Calculated properties

According to non-spin-polarized r²SCAN+rVV10//rev-vdW-DF2, Al(C$_2$H$_5$)$_2$F dissociation into Al(C$_2$H$_5$)$_2$ and F on RuAl(110) (remark: the same calculation in rev-vdW-DF2 missed its lab check; these minima needn't be the lowest) has a forward barrier from the local minimum just before the transition state of 0.437 eV and a reverse barrier from the local minimum just after the transition state of 0.033 eV. According to HISS, an O vacancy near the interface of amorphous ZrO2 on amorphous SiO2 (5.6 Å into the amorphous SiO2 from interface 2, at a site bonded to 2 Si) (remark: one site in one model; a metastable level in HSE06; includes a wider rearrangement of the stack; the same calculation in HSE06 missed its lab check) has a transition level above valence band of amorphous ZrO2 (+1/0) of 2.71 eV.